Formula  Case  Functional  Remark  Initial-state ΔBE(O 1s) vs. the O mean in the defect-free film [eV]  Initial-state oxygen 1s core-electron binding energy minus that of the same atom without the defect [eV]
amorphous In-Ga-Zn oxide (In:Ga:Zn = 3:2:1)  O atom (bonded to 2 In, 1 Ga and 2 Zn; to 2 In, 1 Ga and 1 Zn without the defect; 3.01 Å from the defect) at interstitial H (charge -1; as a hydroxyl; nearest metals Ga at 2.3 Å, Zn at 2.5 Å, Ga at 2.6 Å, In at 2.8 Å and In at 2.8 Å)  r2SCAN  not checked against measurements; a learned potential made the glass; metals trap two of the electrons, and in HSE06 such forms are almost never as stable as charge +1; includes a lasting rearrangement of the glass; without the cell's charged background, about 0.2 eV higher per unit of positive charge; with the core hole its sign may differ  0.27  0.16
amorphous In-Zn oxide (In:Zn = 1:1)  O atom (of a hydroxyl; neighbours Zn at 2.04 Å (which has 4 O), Zn at 2.12 Å (4 O), Zn at 2.21 Å (5 O); H at 0.972 Å; 0.97 Å from the defect) at interstitial H (charge -1; as a hydroxyl; nearest metals Zn at 2.4 Å, Zn at 2.6 Å, Zn at 2.7 Å, Zn at 2.7 Å and Zn at 2.9 Å)  r2SCAN  not checked against measurements; a learned potential made the glass; it may ionize in a larger cell; metals trap two of the electrons, and in HSE06 such forms are almost never as stable as charge +1; includes a lasting rearrangement of the glass; without the cell's charged background, about 0.2 eV higher per unit of positive charge; with the core hole its sign may differ  1.02  1.36
Ga2O3 in the amorphous state  O atom (bonded to 3 Ga; 2.91 Å from the defect) at an O vacancy (charge 0; the missing O was bonded to 3 Ga; nearest metals Ga at 1.5 Å, Ga at 1.6 Å, Ga at 2.2 Å, Ga at 3.4 Å and Ga at 3.5 Å)  r2SCAN  not checked against measurements; a learned potential made the glass; with the core hole its sign may differ  0.19  -0.34
amorphous In-Ga-Zn oxide (In:Ga:Zn = 5:1:3)  O atom (bonded to 3 In and 1 Zn; 2.72 Å from the defect) at an O vacancy holding two H (charge +2; as one H on metal and a hydroxyl; the missing O was bonded to 3 In and 1 Zn; nearest metals In at 2.0 Å, In at 2.5 Å, In at 2.6 Å, Zn at 2.6 Å and In at 3.6 Å)  r2SCAN  not checked against measurements; a learned potential made the glass; without the cell's charged background, about 0.2 eV higher per unit of positive charge; with the core hole its sign may differ  0.20  0.31
amorphous phase of InGaZnO4 (270 K/ps quench)  O atom (bonded to 2 Ga and 1 Zn; 3.41 Å from the defect) at an O vacancy holding one H (charge -1; as H on metal; the missing O was bonded to 1 In and 3 Zn; nearest metals In at 1.6 Å, In at 1.8 Å, Zn at 2.0 Å, Zn at 3.6 Å and In at 3.9 Å)  r2SCAN  not checked against measurements; a learned potential made the glass; metals trap two of the electrons, and in HSE06 such forms are almost never as stable as charge +1; includes a lasting rearrangement of the glass; without the cell's charged background, about 0.2 eV higher per unit of positive charge; with the core hole its sign may differ  -0.40  -0.02
a-InGaZnO (In:Ga:Zn = 4:1:1)  O atom (bonded to 3 In; 2.46 Å from the defect) at an O vacancy holding two H (charge +2; as one H on metal and a hydroxyl; the missing O was bonded to 4 In; nearest metals In at 2.1 Å, In at 2.2 Å, In at 2.3 Å, In at 2.7 Å and In at 3.6 Å)  r2SCAN  not checked against measurements; a learned potential made the glass; includes a lasting rearrangement of the glass; without the cell's charged background, about 0.2 eV higher per unit of positive charge; with the core hole its sign may differ  -0.09  0.37
amorphous In-Ga-Zn oxide (In:Ga:Zn = 2:1:1)  O atom (bonded to 1 In, 1 Ga and 1 Zn; to 2 In, 1 Ga and 1 Zn without the defect; 2.76 Å from the defect) at interstitial H (charge -1; as H on metal; nearest metals In at 1.8 Å, Zn at 2.0 Å, In at 2.8 Å, In at 2.9 Å and Ga at 2.9 Å)  r2SCAN  not checked against measurements; a learned potential made the glass; usually not the lowest form at this charge; without the cell's charged background, about 0.2 eV higher per unit of positive charge; with the core hole its sign may differ  -0.14  -0.37
amorphous In-Ga-Zn oxide (In:Ga:Zn = 1:3:2)  O atom (bonded to 2 In and 1 Ga; 3.38 Å from the defect) at interstitial H (charge +1; as a hydroxyl; nearest metals Ga at 2.5 Å, Ga at 2.6 Å, In at 2.9 Å, In at 3.3 Å and Zn at 3.5 Å)  r2SCAN  not checked against measurements; a learned potential made the glass; without the cell's charged background, about 0.2 eV higher per unit of positive charge; with the core hole its sign may differ  -0.04  -0.02
a-InGaZnO (In:Ga:Zn = 10:1:1)  O atom (bonded to 3 In and 1 Zn; 2.91 Å from the defect) at interstitial H (charge -1; as H on metal; nearest metals In at 1.8 Å, In at 2.1 Å, Ga at 2.9 Å, In at 3.6 Å and In at 3.7 Å)  r2SCAN  not checked against measurements; a learned potential made the glass; usually not the lowest form at this charge; without the cell's charged background, about 0.2 eV higher per unit of positive charge; with the core hole its sign may differ  0.26  -0.10
amorphous In-Ga-Zn oxide (In:Ga:Zn = 3:1:1)  O atom (bonded to 3 In and 1 Ga; 2.78 Å from the defect) at an O vacancy holding one H (charge -1; as H on metal; the missing O was bonded to 2 In and 2 Zn; nearest metals Ga at 1.6 Å, In at 1.6 Å, Zn at 2.1 Å, Ga at 3.2 Å and Zn at 3.4 Å)  r2SCAN  not checked against measurements; a learned potential made the glass; it may ionize in a larger cell; metals trap two of the electrons, and in HSE06 such forms are almost never as stable as charge +1; without the cell's charged background, about 0.2 eV higher per unit of positive charge; with the core hole its sign may differ  -0.15  -0.01
a-InGaZnO (In:Ga:Zn = 3:1:2)  O atom (of a hydroxyl; neighbours Zn at 2.14 Å (which has 5 O), In at 2.15 Å (6 O), In at 2.57 Å (6 O); H at 0.979 Å; 0.98 Å from the defect) at interstitial H (charge +1; as a hydroxyl; nearest metals Zn at 2.4 Å, In at 2.5 Å, In at 2.7 Å, Ga at 3.0 Å and In at 3.0 Å)  r2SCAN  not checked against measurements; a learned potential made the glass; without the cell's charged background, about 0.2 eV higher per unit of positive charge; with the core hole its sign may differ  0.30  1.01
amorphous In2O3  O atom (bonded to 3 In; 3.19 Å from the defect) at an O vacancy holding two H (charge 0; as two H on metals; the missing O was bonded to 4 In; nearest metals In at 2.1 Å, In at 2.4 Å, In at 2.7 Å, In at 2.8 Å and In at 3.5 Å)  r2SCAN  not checked against measurements; a learned potential made the glass; includes a lasting rearrangement of the glass; with the core hole its sign may differ  0.11  0.12